## 4H-SiC, Zr at the C position (Zr$_\text{C}$), 4H structure, zirconium relaxes away from the quasi-cubic carbon site, net charge +1, 1 electron unpaired, 1 × 10^20 defects/cm^3, ignoring scattering by free carriers
HSE06 (partly with r2SCAN force constants) + T-matrix and Boltzmann transport results
remark: the same calculation in r2SCAN missed its lab check on dopants that give free carriers; the defect's scattering is probably a little low; leaves out scattering by the defect's spin or reorientation; from a small supercell, whose images affect the defect strongly
defect contribution to the mean phonon scattering rate at 2 THz: 1.1 ns⁻¹
defect contribution to the mean phonon scattering rate at 3 THz: 8.7 ns⁻¹
defect contribution to the mean phonon scattering rate at 4 THz: 100 ns⁻¹
defect contribution to the mean phonon scattering rate at 6 THz: 210 ns⁻¹
defect contribution to the mean phonon scattering rate at 8 THz: 230 ns⁻¹
defect contribution to the mean phonon scattering rate at 12 THz: 250 ns⁻¹